Simulation summary

Formula & Symmetry & Method & Remark & Alloy formation enthalpy from the P2/m parent compounds Ag$_9$Cu and Au$_9$Cu [meV per atom] \\
\hline
Ag2Au7Cu & Pm & DFT-r2SCAN & doubtful: the cell and its end members may not have kept one structure & -44.16 \\